Computed values

r²SCAN run on Rh3NiGa2 (space group P-3m1), -2% uniaxial strain along [1-100] finished: mean ε_trans = 0.724 %